Calculated properties

Compound	Space group	System	Functional	Substitution energy [eV]
CaCo2NSi2	I4/mmm, No. 139	phosphorus incorporated on the nitrogen sublattice, on 1 of 5 sublattice sites	DFT-PBEsol	2.49